{"formula": "Al1 Au1", "sg": "P213, cubic", "xc": "r²SCAN", "top edge of the filled d states [eV]": -4.68}